Task: estimate the r2SCAN+D4 result for C18H10Te4 in P-1 (at 3 GPa).
Answer: mean atomic volume 11 Å³ per atom

Q: What does DFT-HSE06 give for AgGeInS4 in I-4, tetragonal?
A: The mean atomic volume is 25 Å³ per atom.

Task: estimate the MACE-MPA-0 (machine-learned potential) result for Ag7Ni in Fm-3m, cubic.
Answer: mean atomic volume 17 Å³ per atom

Task: estimate the DFT-PBEsol result for Hg3SeSnTe3 in R3m, rhombohedral.
Answer: mean atomic volume 27 Å³ per atom

Task: estimate the DFT-r2SCAN result for AgCo2Ni5 in P2, monoclinic (+0.75% biaxial strain in the (001) plane).
Answer: mean atomic volume 12 Å³ per atom

Q: What does DFT-r2SCAN give for AuGeSb in P2_13, cubic?
A: The mean atomic volume is 22 Å³ per atom.

Task: estimate the BEEF-vdW result for TaNiTe5 in Cmcm.
Answer: mean atomic volume 28 Å³ per atom

Task: estimate the DFT-r2SCAN result for Al3FeRu4 in P4/mmm, tetragonal (-1.5% uniaxial strain along [001]).
Answer: mean atomic volume 13 Å³ per atom